DFT results

When the (100) surface of SrAg$_2$AlSb [I4mm] (6.7 Å slab) is calculated with LDA (remark: doubtful), the near-Fermi-level density of states (DOS, window half-width ≈ 0.2 eV) is 0.388 states/eV per atom.